{"compound": "Ga6Al2NP7", "space_group": "Pm, No. 6", "system": "neutral interstitial H, supercell size: 32 atoms, reference: pure elements", "method": "r2SCAN+D4", "remark": "doubtful: it includes the strain energy of another functional's geometry", "defect formation enthalpy ΔH_f [eV]": 0.09}
{"compound": "Cd6SSeTe4", "space_group": "P3m1", "system": "neutral Se-on-Te antisite (site 1 of 4), 36-atom cell, from the pure elements", "method": "LDA", "remark": "doubtful: it includes the strain energy of another functional's geometry", "defect formation enthalpy ΔH_f [eV]": -0.18}